Crystal  Space group  Method  Remark  E_f [eV/atom]
B₅P₂AsBi₂  P1, #1  r2SCAN  -  0.19
Ca₃MgCuSe₅  Imm2, #44  HSE06  doubtful: it includes the strain energy of another functional's geometry  -1.49
HfTi₂Sb  Cmcm, #63  r2SCAN  -  -0.46
ScCuGa  Pnma, #62  r2SCAN  -  -0.57